## In-Ga-Zn oxide (amorphous, 4:1:1 metal atomic ratio), O atom (bonded to 2 In and 1 Ga; 3.16 Å from the defect) at interstitial H (charge +1; as a hydroxyl; nearest metals Zn at 2.4 Å, Zn at 2.5 Å, In at 2.6 Å, Ga at 2.6 Å and Ga at 2.8 Å)
DFT-r2SCAN results
remark: such values missed their lab check; a learned potential made the glass
quadrupole coupling C_Q of ¹⁷O: 5.13 MHz
field-gradient asymmetry η: 0.54